Calculated properties

PW6B95-D3(BJ)//ωB97X-D3(BJ) run on protonolysis reaction PtF₆ + CH₃CH(CH₃)OH → Pt(CH₃CH(CH₃)O)F₅ + HF in the gas phase (remark: the same calculation in ωB97M-V missed its lab check on activation energies; DFT didn't confirm the whole path; strong spin-orbit coupling is left out) finished: transition-state enthalpy at 298 K (relative to the separated reactants, triplet path, step 2 of 2) = -49.7 kJ/mol
binary-encounter-Bethe (BEB) theory on G0W0 levels//ωB97X-D3(BJ) run on gaseous Mo(PhEt)(CO), name: carbonyl(ethylbenzene)molybdenum (remark: not checked against measurements) finished: electron-impact ionization rate coefficient (Maxwellian electrons, kT = 2 eV) = 3.2e-15 m³/s, electron-impact ionization rate coefficient (Maxwellian electrons, kT = 3 eV) = 1.5e-14 m³/s, electron-impact ionization rate coefficient (Maxwellian electrons, kT = 5 eV) = 6.5e-14 m³/s, electron-impact ionization rate coefficient (Maxwellian electrons, kT = 10 eV) = 2.6e-13 m³/s
HISS run on C in place of O close to the boundary between an amorphous Al₂O₃ film and the underlying bixbyite-structure In₂O₃(001), 0.4 Å into the amorphous Al2O3 from interface 1 (remark: one site in one model; includes a wider rearrangement of the stack; the same calculation in HSE06 missed its lab check) finished: transition level above valence band of bixbyite In2O3 (+4/-2) = 3.45 eV
r²SCAN+rVV10 run on 3-atom Sn cluster on Ru(0001) covered by a full monolayer of H in fcc hollow sites, unreacted with the surface (remark: this method missed its lab check) finished: energy of the heaped or upright form less the flat-lying form = 1.73 eV
r²SCAN+rVV10 run on GeSe (amorphous), reaction Ge-Ge + HF → Ge-F + H-Ge of one molecule with one Ge-Ge bond, at one 2.59 Å bond picked for a low transition state, with the attacked Ge bonded to 2 Se and 1 Ge, and the leaving Ge to 3 Se and 1 Ge at angles of 107°, 116° and 122° to the bond, at the transition state (remark: a learned potential made the glass) finished: imaginary wavenumber with the rest of the glass held still = 228 cm-1, distance from the attacked Ge to the leaving Ge = 4.35 Å, distance from the attacked Ge to the molecule's F = 2.43 Å, distance from the molecule's F to the transferred H = 0.95 Å, distance from the leaving Ge to the transferred H = 2.78 Å
RPBE//rev-vdW-DF2 run on an adlayer of CH3 on Al-terminated Ni2Al3(10-11), 1.21 nm² cell (remark: not checked against measurements) finished: mean adsorption energy per adsorbate (negative if bound) (0.8 per nm²) = -2.27 eV, mean adsorption energy per adsorbate (negative if bound) (4.1 per nm²) = -2.16 eV, mean adsorption energy per adsorbate (negative if bound) (5.8 per nm²) = -2.01 eV, mean adsorption energy per adsorbate (negative if bound) (8.3 per nm²) = -1.81 eV, mean adsorption energy per adsorbate (negative if bound) (9.1 per nm²) = -1.60 eV, mean adsorption energy per adsorbate (negative if bound) (9.9 per nm²) = -1.44 eV
r²SCAN+rVV10 run on single Nb adatom on clean NiSi(010) (Pnma setting with b as the shortest axis) (remark: this method missed its lab check on barriers; the adatom is only metastable, as it can enter the surface; the thin slab distorts; the surface is metastable, as it has a lower form) finished: hopping diffusion barrier in the easiest direction = 1.999 eV
HSE06 run on zinc-blende gallium(III) arsenide [No. 216], complex formed by antisite gallium on the arsenic sublattice and antisite gallium on the arsenic sublattice (Ga_As–Ga_As), charge 0, spin 1, about Cs symmetry, nucleus: As with 4 Ga at 2.45 to 2.48 Å, 3.92 Å from the atom with the most spin, mean of 2 alike (remark: the ground state is unsure; the isotropic part lacks core polarization; in a test radical the isotropic part was over 25% off the all-electron value) finished: isotropic ⁷⁵As hyperfine coupling a = 19.7 MHz, axial ⁷⁵As hyperfine coupling b (A∥ = a + 2b) = 6.97 MHz
PBEsol ΔSCF on r²SCAN+rVV10 geometries run on bare Al(111), surface Al atom (bonded to 11 Al, and to Zn of the adsorbate; 2.3 Å below the adsorbate-free surface's top heavy atom; one of 2 alike) beside the adsorbed product of the step ZnEt* → Zn* + Et* (earlier: ZnEt2 dissociates at its bond to Et), coverage 0.91 per nm² (remark: its lab check passed, but had no case like this; the product may have lower forms) finished: core-level Al 2p3/2 binding energy (from the Fermi level, calibrated to one measured line) = 72.68 eV, core-level Al 2p3/2 binding-energy shift (relative to the substrate's own line) = 0.04 eV
HSE06 run on β-trisilicon tetranitride, complex formed by hafnium substituting for silicon and phosphorus substituting for silicon (Hf_Si–P_Si), charge 0, spin 1/2, about C1 symmetry, nucleus: Hf with 5 N at 1.99 to 2.71 Å, part of the defect and with the most spin (remark: hardly checked against measurements for such a metal; this charge is never the stable one; the orbital term is left out, and may be large; the isotropic part lacks core polarization) finished: isotropic ¹⁷⁷Hf hyperfine coupling a = 52.7 MHz, axial ¹⁷⁷Hf hyperfine coupling b (A∥ = a + 2b) = 16.3 MHz
r2SCAN run on a-In-Ga-O (cation ratio In:Ga = 3:1), O atom (bonded to 2 In and 2 Ga; 2.77 Å from the defect) at an O vacancy holding one H (charge +1; as H on metal; the missing O was bonded to 3 In; nearest metals In at 2.2 Å, In at 2.5 Å, In at 2.6 Å, In at 2.8 Å and Ga at 3.0 Å) (remark: such values missed their lab check; a learned potential made the glass) finished: quadrupole coupling C_Q of ¹⁷O = 3.35 MHz, field-gradient asymmetry η = 0.39
r²SCAN+rVV10 run on cation-codoped polar orthorhombic ZrO₂ containing La (3.12% of cation sites) and V (3.12% of cation sites), stress-free, one quasi-random Zr30LaVO64 cell, uniform polarization reversal with oxygen crossing the cation planes, through Pbcm (remark: not checked against measurements) finished: switching barrier = 120.6 meV per formula unit, energy of the reversed state relative to the start, with the dopants left in place = -1.1 meV per formula unit, spontaneous polarization (half the charge switched along c) = 71.7 μC/cm²